When a (1 0 0) slab of tetragonal CoFeCaC2 (space group I-4m2, no. 119) (10.2 Å film) is calculated with DFT (PBEsol), the theoretical bandgap energy is 0.00 eV.
We ran DFT (r2SCAN) on substitutional Ni on the Si site in cubic IrMnCrSi (space group F-43m, no. 216) (1 in 8) and found that its density of states within about 0.4 eV of the Fermi energy is 0.355 states/eV per atom, its spin polarization near the Fermi level is 77.69 %, its total spin moment per cell is 60 Bohr magnetons and its max. atomic spin moment ms is 3.892 Bohr magnetons.
When a sheet of BiAsSe3 (space group R3m) (2 layers) is calculated with DFT (r2SCAN), the theoretical bandgap energy is 0.73 eV.
When a (0 0 1) slab of tetragonal GaMg8 (space group I4/mmm, no. 139) (6.6 Å film) is calculated with SOGGA, the density of states within about 0.2 eV of the Fermi energy is 0.609 states/eV per atom.
We ran hybrid DFT (HSE06) on a neutral Ga vacancy (next to 2 Ag, 8 Ga and 2 Sn) in tetragonal SnGa6Ag (space group P4/mmm, no. 123) (32-atom cell, from the pure elements) (remark: doubtful: it includes the strain energy of another functional's geometry) and found that its defect formation energy is 0.18 eV.
We ran DFT (LDA) on a (1 1 0) slab of monoclinic RbSb2 (space group C2/m, no. 12) (15.9 Å film) (remark: doubtful: it includes the strain energy of another functional's geometry) and found that its surface formation energy is 0.55 J/m².
When TaNbNiSi2 (space group Cm) is calculated with BLYP, the density of states within about 0.4 eV of the Fermi energy is 0.325 states/eV per atom.
We ran HISS on a (1 0 0) slab of tetragonal Ag2KPSe4 (space group I-42m, no. 121) (13.7 Å film) (remark: doubtful: it includes the strain energy of another functional's geometry) and found that its surface formation energy is 0.17 J/m².
We ran DFT (r2SCAN) on substitutional Pb on the Fe site in tetragonal FeTlK2O4 (space group I-4, no. 82) (1 in 4) (remark: not the ground state) and found that its cell parameter a is 5.992 Å, its unit cell dimension c is 8.008 Å, its average nearest-neighbor distance at the 4-coordinate dopant site is 2.159 Å and its volumetric strain based on volume per atom is 4.324 %.
When a neutral Ga vacancy (site 1 of 2) in rhombohedral Al3Ga4Sb7 (space group R3, no. 146) (28-atom cell) is calculated with hybrid DFT (HSE06), the theoretical maximum bandgap in the neighbourhood of the Fermi energy is 0.870 eV and the theoretical HOMO-LUMO gap is 0.000 eV.
When a neutral U antisite on the Ir site (next to 6 Sn and 3 U) in hexagonal SnIrU (space group P-62m, no. 189) (27-atom cell, from the pure elements) is calculated with SevenNet-0 (machine-learned potential), the defect formation energy is 1.76 eV.
When PtCo3Ni (space group Cm) is calculated with DFT (PBEsol), the density of states within about 0.4 eV of the Fermi energy is 1.131 states/eV per atom, the spin polarization near the Fermi level is -64.29 %, the arithmetic mean of the Voigt and Reuss shear moduli is 116.3 GPa, the Hill Young's modulus EH is 301.1 GPa, the max. atomic spin moment ms is 1.782 Bohr magnetons and the Voigt-Reuss-Hill Poisson ratio ν_VRH is 0.294.
We ran DFT (PBEsol) on NaLi5Te2F2 (space group I4/mmm) and found that its E_form is -1.71 eV/atom.
When monoclinic Cu2USr2S5 (space group C2/m, no. 12) is calculated with hybrid DFT (HSE06), the theoretical bandgap energy is 1.51 eV.
When tetragonal RuCrNbTa (space group P4mm, no. 99) is calculated with DFT (r2SCAN), the density of states within about 0.2 eV of the Fermi energy is 0.342 states/eV per atom and the Fermi velocity averaged over the Fermi surface is 4.206 10⁵ m/s.
We ran DFT (PBEsol) on a neutral Co antisite on the W site in orthorhombic CoRh2W (space group Ama2, no. 40) (32-atom cell) and found that its density of states within about 0.4 eV of the Fermi energy is 0.830 states/eV per atom, its spin polarization near the Fermi level is -4.61 % and its max. atomic spin moment ms is 2.006 Bohr magnetons.
We ran MACE-MPA-0 (machine-learned potential) on PdAuIn2 (space group Fm-3m) (remark: without LO-TO splitting) and found that its maximum zone-center phonon frequency (no LO-TO splitting) is 119 cm⁻¹.
When triclinic InFeTi2 (space group P-1, no. 2) is calculated with DFT (r2SCAN), the volume is 16.5 Å³ per atom.
We ran SevenNet-0+D3(BJ) (machine-learned potential) on H substituting for O (site 5 of 5) in monoclinic Y2O3 (space group C2/m) (1 in 18) and found that its energy of substitution is 5.13 eV.
We ran WC on the (100) surface of AgGa2AsSe2 (space group I-4m2) (10.0 Å film) (remark: doubtful: it includes the strain energy of another functional's geometry) and found that its surface formation energy is 0.51 J/m².
We ran DFT (LDA) on substitutional Cd on the In site in monoclinic Al5InAs6 (space group C2, no. 5) (1 in 4) and found that its theoretical maximum bandgap in the neighbourhood of the Fermi energy is 1.282 eV and its theoretical HOMO-LUMO gap is 0.000 eV.
When a (1 0 0) slab of tetragonal PtTa8 (space group I4/mmm, no. 139) (4.8 Å film) is calculated with DFT (PBEsol), the vacuum work function is 3.80 eV.
When a slab cut parallel to the (110) plane of Ga2Ba3 (about 12 Å thick) is calculated with DFT (PBEsol), the density of states within about 0.2 eV of the Fermi energy is 0.874 states/eV per atom.
When a neutral Al vacancy (site 1 of 2) in tetragonal Al4ScN5 (space group I-4m2, no. 119) (50-atom cell, from the pure elements) is calculated with optPBE-vdW (remark: doubtful: it includes the strain energy of another functional's geometry), the defect formation energy is 9.13 eV.
We ran DFT (PBEsol) on monoclinic Co2IrNi3W2 (space group Pm, no. 6) and found that its mean interatomic distance between iridium and its 12 nearest neighbouring atoms is 2.578 Å and its mean interatomic distance between nickel and its 12 nearest neighbouring atoms is 2.564 Å.
When substitutional Se on the Te site (next to 2 Cd and 2 Hg) in tetragonal HgCd3Te4 (space group P-4m2, no. 115) (25% Se) is calculated with evGW0@r²SCAN, the theoretical maximum bandgap in the neighbourhood of the Fermi energy is 0.978 eV and the theoretical HOMO-LUMO gap is 0.978 eV. As measured, Cd0.75Hg0.25Te (alloy, F-43m) has an optical gap of 1.03 eV (film, electrodeposited, annealed at 300 C, optical absorption).
We ran DFT (LDA) on S substituting for Te in NiTe (space group R3m) (1 in 15) (remark: doubtful: it includes the strain energy of another functional's geometry) and found that its energy of substitution is -0.37 eV.
We ran PET-OMat-S (machine-learned potential) on monoclinic Sb5Se5S2 (space group C2/m, no. 12) and found that its volume is 28.2 Å³ per atom.
When a (11-20) slab of rhombohedral InAgSe2 (space group R3m, no. 160) (4.3 Å film) is calculated with HSE03, the theoretical bandgap energy is 2.52 eV. As measured, bulk InAgSe2 (chalcopyrite, I-42d) has a band gap of 1.2 eV (298 K).
When CuTaNbSb3 (space group I212121) is calculated with hybrid DFT (HSE06), the theoretical bandgap energy is 0.00 eV.
We ran DFT (r2SCAN) on Ga substituting for Co in ScCo4Al (space group F-43m) (1 in 16) (remark: doubtful) and found that its total spin moment per cell is 22.57 Bohr magnetons.
We ran DFT (r2SCAN) on a neutral Ba vacancy (next to 8 Au and 4 Si) in orthorhombic Au3Ba2Si (space group Pmm2, no. 25) (24-atom cell) and found that its density of states within about 0.4 eV of the Fermi energy is 0.506 states/eV per atom.